Calculations on [Ga(C<sub>2</sub>H<sub>6</sub>O<sub>7</sub>P<sub>2</sub>)(OH)(H<sub>2</sub>O)<sub>3</sub>] = [Ga(C<sub>2</sub>H<sub>5</sub>O<sub>7</sub>P<sub>2</sub>)(OH)(H<sub>2</sub>O)<sub>2</sub>]⁻ + H<sub>2</sub>O + H⁺ in water (ligand, in any protonation state: 1-hydroxyethane-1,1-diphosphonate) with ωB97M-V/SMD//B3LYP-D4 with 12 explicit outer waters (remark: this method missed its lab check; the method's mean absolute error on like measurements is 1.6 log units) yield an acid dissociation exponent at 25 °C of 6.2 and a ΔG° of reaction at 25 °C of 35.6 kJ/mol.